Simulation summary

Compound & Space group & Theory & Optical absorption per unit volume of a small spherical particle in water between 400 and 700 nm [μm²/μm³] & Optical absorption per unit volume of a small spherical particle in water between 700 and 1350 nm [μm²/μm³] \\
\hline
In₃ZnPt₂La₃ & P-62m, No. 189 & r2SCAN meta-GGA & 17 & 4.1 \\
Cr3Pt & Pm-3n & r2SCAN meta-GGA & 11 & 4.4 \\
Pt₃Mg₂Ca₃ & P6₃/mcm, No. 193 & r2SCAN meta-GGA & 27 & 5.1 \\
Ti3Ni12Sn & P4/mmm & r2SCAN meta-GGA & 9.3 & 2.1 \\